## Co3AgCu4 (space group Pmm2)
PBEsol results
volume per atom: 11.7 A^3/atom

## CdHg4SeTe4 (space group Imm2)
r2SCAN results
ΔE_f: -0.27 eV/atom

## tetragonal CaMnP2V (space group No. 119)
HSE06 results
remark: doubtful
net magnetization: 0.40 μB/atom

## tetragonal Co2CuPd5 (space group No. 139)
PBEsol results
volume per atom: 13.3 A^3/atom

## TaCr2Ga (space group P4/mmm)
PET-OMat-S (machine-learned potential) results
volume per atom: 14.3 A^3/atom

## tetragonal Nb4Ta3 (space group No. 139)
HSE06 results
ΔE_f: 0.00 eV/atom

## orthorhombic GaPt2Sn (space group No. 43)
MACE-MPA-0 (machine-learned potential) results
G_H: 31.78 GPa
modulus of elasticity (Hill average): 86.79 GPa
Poisson's ratio (Voigt–Reuss–Hill average): 0.365
longitudinal acoustic velocity (polycrystalline average): 3.443 km/s
shear sound speed (polycrystalline): 1.585 km/s
Debye temperature from elastic wave velocities: 199.3 K

## monoclinic OSe2VY (space group No. 12), FM spin arrangement
BEEF-vdW results
net magnetization: 0.40 μB/atom

## tetragonal Au2Ni3Zn3 (space group No. 115), uniaxial strain ∥ [001]: +1.5%, transverse dimensions constant
revTPSS results
computed band-gap energy: 0.00 eV

## monoclinic AgCu8 (space group No. 12)
MACE-MPA-0 (machine-learned potential) results
relative total energy (P-31m phase taken as zero): -6.12 meV/atom

## monoclinic GaPRb (space group No. 12)
PBEsol results
harmonic average of the effective mass of holes over crystal directions: 0.407 m₀
G_H: 20.40 GPa
modulus of elasticity (Hill average): 49.80 GPa
Poisson's ratio (Voigt–Reuss–Hill average): 0.221
longitudinal acoustic velocity (polycrystalline average): 3.701 km/s

## tetragonal Co2NbPt (space group No. 123), cell parameters taken from VCo2Pt
r2SCAN results
net magnetization: 0.23 μB/atom

## tetragonal AuCr2Ni (space group No. 123)
vdW-DF results
computed band-gap energy: 0.00 eV

## tetragonal Mo5Ta2Ti (space group No. 139)
HSE12 results
near-Fermi-level density of states (DOS, window half-width ≈ 0.2 eV): 0.563 states/eV per atom

## hexagonal Cu3V (space group No. 194)
HSE06 results
remark: not the ground state
net magnetization: 0.76 μB/atom

## tetragonal FeRh4Sn2Zn (space group No. 123)
r2SCAN results
remark: not the ground state; without LO-TO splitting
ω_max(Γ): 228 1/cm

## orthorhombic MgSiN2 (space group Pna21), at 4 GPa
PBEsol results
electron band mass: 0.36 m₀

## trigonal Bi2P2ScTi3 (space group No. 156)
PBEsol results
reflectance at 589 nm: 47.32 %
refractive index at 589 nm: 3.439
Im(ñ) at 589 nm: 2.531
refractive index at 193 nm: 1.391
Im(ñ) at 193 nm: 2.224
lowest Γ-point phonon frequency excluding acoustic modes (imaginary reported as negative): 63.97 1/cm

## NbAu6Ag (space group C2/m)
SevenNet-l3i5 (machine-learned potential) results
G_H: 16.11 GPa
modulus of elasticity (Hill average): 46.55 GPa
Poisson's ratio (Voigt–Reuss–Hill average): 0.445
longitudinal acoustic velocity (polycrystalline average): 3.184 km/s
shear sound speed (polycrystalline): 1.004 km/s
Debye temperature from elastic wave velocities: 130.0 K

## orthorhombic BaCaPb (space group No. 62)
r2SCAN results
volume per atom: 38.9 A^3/atom

## monoclinic Nb2NiS4Se2 (space group No. 12)
r²SCAN+D3(BJ) results
computed band-gap energy: 0.00 eV

## orthorhombic SbZr5 (space group No. 65)
MACE-MPA-0 (machine-learned potential) results
remark: doubtful: it relaxed to a cell whose proportions differ from the given one's by over 8%
G_H: 25.30 GPa
modulus of elasticity (Hill average): 68.66 GPa
Poisson's ratio (Voigt–Reuss–Hill average): 0.357
longitudinal acoustic velocity (polycrystalline average): 4.001 km/s
shear sound speed (polycrystalline): 1.887 km/s
Debye temperature from elastic wave velocities: 223.9 K

## tetragonal HgPbTe3Zn (space group No. 107), 2 GPa
HSE06 results
near-Fermi-level density of states (DOS, window half-width ≈ 0.2 eV): 0.360 states/eV per atom

## orthorhombic AgSbTl2 (space group No. 38), 2 GPa
SevenNet-l3i5 (machine-learned potential) results
volume per atom: 28.3 A^3/atom

## rhombohedral Al2MgO6Si (space group No. 148)
HSE06 results
electron band mass: 0.39 m₀

## InGeTe3 (space group P-31m), +0.5% biaxial strain in the (0001) plane
r²SCAN+rVV10 results
volume per atom: 32.2 A^3/atom

## tetragonal ordered ScAs0.5Sb0.5 (space group No. 123)
MACE-MPA-0 (machine-learned potential) results
volume per atom: 23.3 A^3/atom

## monoclinic Al2As3Ga4P3 (space group No. 6)
PBEsol+D3(BJ) results
remark: doubtful: it includes the strain energy of another functional's geometry
ΔE_f: -0.36 eV/atom

## CsCl-type cobalt monosilicide (space group No. 221)
PBEsol results
lattice constant a: 2.753 Å
crystal density: 6.926 g/cm^3
mean NN distance: 2.384 Å
shortest bond length from Co to its first coordination sphere: 2.384 Å
longest Co bond length in the first coordination shell: 2.384 Å
experiment: CoSi (FeSi type, P213): density = 6.571 g/cm³ (X-ray)

## Sc8Fe3RuPd4 (space group I4/mmm), +1% uniaxial strain along [001]
PBEsol results
computed band-gap energy: 0.00 eV

## tetragonal ordered Sn0.5Ge0.5S2 (space group No. 112)
HSE06 results
remark: doubtful
harmonic average of the effective mass of holes over crystal directions: 0.587 m₀

## trigonal AuInNi2Sn4 (space group No. 164), ε_biax = -0.5% in the (11-20) plane
r²SCAN+SOC results
near-Fermi-level density of states (DOS, window half-width ≈ 0.2 eV): 0.395 states/eV per atom